Simulation summary

Formula  Space group  Case  Functional  Result
Nb3MoRu2  P4/mmm, no. 123  neutral Nb-on-Ru antisite (Nb_Ru), periodic cell with 24 atoms  DFT (LDA)  N(E) within ~0.4 eV of EF 0.695 states/eV per atom
Ta2Nb2Ru  I4/mmm, no. 139  (001) surface, slab thickness = 16.3 Å  DFT (LDA)  N(E) within ~0.2 eV of EF 1.308 states/eV per atom
Ca3Ga4Si2  -  (110) surface slab, film thickness ~8 Å, plane indexed on the ordered lattice, Y replacing the outermost Ca atoms  DFT-PBEsol  average nearest-neighbor distance ⟨dNN⟩ 2.631 Å; thickness t measured between outermost atomic centres 6.678 Å; nearest-neighbour separation between a substitutional atom and the host film 2.909 Å
LiBaGaP2  C2/m, no. 12  -  DFT-PBEsol  calculated min. direct gap 0.639 eV